DFT results

1. oxygen vacancy close to the interface between amorphous Al2O3 and (-201) β-Ga2O3, 1.1 Å into the β-Ga2O3 from interface 1: r2SCAN (remark: one site in one model; shallow levels aren't counted) stable charge with the Fermi level at the VBM of β-Ga2O3 2 e, stable charge with the Fermi level at the CBM of β-Ga2O3 0.00 e